Calculated properties

Formula & Symmetry & Functional & Mean atomic volume [Å3/atom] \\
\hline
InTe$_2$ & P$\bar{3}$m1, trigonal & DFT (LDA) & 29 \\